DFT results

- YGdBr₃ (space group C2/m): r2SCAN+rVV10 n-type DOS effective mass 3.2 m₀, N_C (300 K) 1.4e+20 per cm³, energy offset of the next same-spin conduction band 0.00 eV, effective mass of a hole (m*_h) 4.2 m₀, hole DOS effective mass 6.4 m₀, effective valence band density of states (300 K) 4.1e+20 per cm³
- TiAuGaAl (space group Pmmm): r2SCAN meta-GGA density of states at the Fermi energy 0.48 per eV per atom
- SrLa3Au4 (space group P4/mmm): r2SCAN meta-GGA ħω_p (intraband, unscreened) 4.80 eV, lowest bulk plasmon energy 10.72 eV, −ε′/ε″ (633 nm) 0.59, solar absorptance at zero transmittance 37 %, T_vis of a 10 nm film 43 %, bandwidth of hyperbolic dispersion 0.00 eV
- Y3CBr5 (space group P-1): r2SCAN+rVV10 E_f -1.82 eV atom⁻¹
- MnKCsBr₄ (space group P2₁/m): HSE06 hybrid DFT calculated lowest direct bandgap 4.73 eV
- C₂₄H₃₈N₄NiO₄P₂S₄ (space group P1̄): r2SCAN+rVV10 bulk/shear modulus ratio 2.34, longitudinal speed of sound 3.60 km s⁻¹, transverse elastic wave velocity v_t 1.88 km s⁻¹, mean sound speed 2.10 km s⁻¹, Debye temp. 286 K, minimum lattice thermal conductivity 0.86 W/m-K
- Mg2Ag3In (space group P-3m1): r2SCAN meta-GGA E_f -0.18 eV atom⁻¹
- La2IrPd3Ge4 (space group P-4m2): r2SCAN meta-GGA partial DOS of La 5d states at E_F per eV and La atom 0.68, partial DOS of La 4f states at E_F per eV and La atom 0.081, partial DOS of Ir 5d states at E_F per eV and Ir atom 0.93, partial DOS of Pd 4d states at E_F per eV and Pd atom 0.28, partial DOS of Ge 4s states at E_F per eV and Ge atom 0.043, partial DOS of Ge 4p states at E_F per eV and Ge atom 0.38
- GaMn₄Mo (space group F4̄3m): r2SCAN meta-GGA site-averaged Mn spin moment (incl. induced contributions) 1.8 μ_B
- MoCaLiF₆ (space group P4₂nm): r2SCAN+U shifted to the HSE06 gap refractive index at 589 nm (E ⊥ c) 1.52, real part of the refractive index for E ∥ c at 589 nm 1.55
- Pt₂MnHf₆ (space group Amm2): r2SCAN meta-GGA mean Bader basin volume V_Bader of Hf 16.3 Å^3, mean Bader basin volume V_Bader of Mn 20.0 Å^3, mean Bader basin volume V_Bader of Pt 27.2 Å^3
- LaBa₃O₄ (space group I4/mmm): r2SCAN meta-GGA R at λ = 450 nm 5 %, R at λ = 550 nm 4 %, R at λ = 633 nm 1 %, R at λ = 650 nm 1 %